Simulation summary

At the r2SCAN+rVV10 level, the band of the symmetric Ru-Si stretch of SiH bonded to three Ru (one mode per cell) at the reacting site before the step SiH2* → SiH* + H* (earlier: SiH4 dissociates at its bond to H, then the fragment gives H to the face) on clean Ru(0001) surface (lateral cell size 1.0 nm²) (remark: not checked against measurements; one H had left the Si atom beforehand, which the equation doesn't show) shows an absolute IR intensity A per cell (E-field perpendicular to the surface) of 2.8 km/mol.
According to PBEsol, the band of the Hf-O stretch of OH bonded to two Hf (mixed with the bend of OH bonded to two Hf; 2 modes per cell) at the reacting site after the step O-H* + TaCl5 → O-TaCl4* + HCl on hydroxylated m-HfO2(-111) (2.3 terminal OH and 2.3 μ-OH per nm²) (lateral cell size 1.3 nm²) (remark: not checked against measurements; the product may have lower forms; less sure, as it couples to atoms that were held) has an absolute IR intensity A per cell (E-field perpendicular to the surface) of 28 km/mol.
At the rev-vdW-DF2 level, the band of the torsion of CH3 bonded to Si (mixed with the motion of the slab's own bonds; the higher in wavenumber of 2 such; one mode per cell) at the reacting site after the step SiMe3Cl → SiMe3* + Cl* on adsorbate-free α-Al2O3(0001) (lateral cell size 1.4 nm²) (remark: not checked against measurements; other bonds also changed, which the equation doesn't show; the product may have lower forms; less sure, as it couples to atoms that were held) shows an absolute IR intensity A per cell (E-field perpendicular to the surface) of 13 km/mol.
According to PBEsol, the band of the Si-O stretch of OH bonded to Si (mixed with the bend of OH bonded to Si; the lower in wavenumber of 2 such; one mode per cell) at the reacting site after the step O-H* + MoCl5 → O-MoCl4* + HCl on Q³ α-cristobalite SiO2(101) surface (4.9 SiOH nm⁻²) (lateral cell size 1.6 nm²) (remark: not checked against measurements; the product may have lower forms) has an absolute IR intensity A per cell (E-field perpendicular to the surface) of 33 km/mol.
According to PBEsol, the band of the C-H stretch of CH2 bonded to C and N (the lower in wavenumber of 2 such; one mode per cell) at the reacting site after the step Ge-H* + Hf(NEtMe)4 → Ge-NEtMe* + HfH(NEtMe)3 on Ge(100)-(2×1):H with one H bonded to each Ge of every dimer (lateral cell size 1.3 nm²) (remark: not checked against measurements; the product may have lower forms; rough, from few k-points) has an IR intensity per cell summed over both in-plane directions of 190 km/mol.
At the PBEsol level, the band of the bend of OH bonded to In and Zn (the higher in wavenumber of 2 such; one mode per cell) at the reacting site before the step O-H* + AlMe3 → O-AlMe2* + CH4 on InGaZnO4 (amorphous, surface OH: 6.9 nm⁻²) (lateral cell size 1.2 nm²) (remark: not checked against measurements; one small patch, and a learned potential made the glass; rough, from few k-points) shows an IR intensity per cell summed over both in-plane directions of 69 km/mol.
According to PBEsol, the band of the umbrella of CH3 bonded to Ge (one mode per cell) at the reacting site after the step GeH3CH3(g) → GeH2CH3* + H* (at the two atoms of one dimer (bare Si and bare Si)) on clean Si(001)-2×1 (2.4 nm² cell) (remark: not checked against measurements; the product may have lower forms) has an absolute IR intensity A per cell (E-field perpendicular to the surface) of 0.0 km/mol.
At the PBEsol level, the band of the Si-N stretch of NH2 bonded to Hf and Si (the higher in wavenumber of 2 such; one mode per cell) at the reacting site after the step N-H* + N-Hf(NH2)3* → (N)2Hf(NH2)2* + NH3 (earlier: HfCl4 binds at N-H and loses Cl as HCl, then NH3 replaces the grafted group's Cl with NH2, releasing HCl (three times)) on β-Si3N4(0001) with 6.0 NH2 and 6.0 NH per nm² (1.5 nm² cell) (remark: not checked against measurements; the product may have lower forms; rough, from few k-points) shows an IR intensity per cell summed over both in-plane directions of 93 km/mol.
According to PBEsol, the band of the symmetric Mo-Si stretch of SiH bonded to three Mo (one mode per cell) at the reacting site before the step SiH3* → SiH2* + H* (earlier: SiH4 dissociates at its bond to H) on clean Mo(110) surface (lateral cell size 1.1 nm²) (remark: not checked against measurements) has an absolute IR intensity A per cell (E-field perpendicular to the surface) of 2.7 km/mol.
According to rev-vdW-DF2, the band of the W-O stretch of O bonded to Mo and W (mixed with the Mo-O stretch of O bonded to Mo and W; Mo-Cl stretch of Cl bonded to Mo; one mode per cell) at the reacting site after the step MoO2Cl2 → MoO2Cl* + Cl* on bare monoclinic WO3(001) (1.1 nm² cell) (remark: not checked against measurements; the product may have lower forms; less sure, as it couples to atoms that were held) has an absolute IR intensity A per cell (E-field perpendicular to the surface) of 28 km/mol.
At the PBEsol level, the band of the C-C stretch of CH bonded to two C and Ru (the lower in wavenumber of 2 such; 2 modes per cell) at the reacting site after the step RuCp2 → C10H9Ru* + H* (RuCp2 dissociates at a C-H bond of a ring) on Ir(111)-(2×2)-O (fcc hollow, 1/4 ML) (lateral cell size 1.0 nm²) (remark: not checked against measurements; the product may have lower forms) shows an absolute IR intensity A per cell (E-field perpendicular to the surface) of 0.6 km/mol.
At the rev-vdW-DF2 level, the band of the bend of OH bonded to Hf and two La (the 2nd highest in wavenumber of 3 such; one mode per cell) at the reacting site before the step O-H* + O-HfCl3* → (O)2HfCl2* + HCl (earlier: HfCl4 binds at O-H and loses Cl as HCl) on hydroxylated hexagonal La2O3(0001), with 10.0 OH per nm² (1.2 nm² cell) (remark: not checked against measurements; one of several forms of this termination) shows an absolute IR intensity A per cell (E-field perpendicular to the surface) of 7.0 km/mol.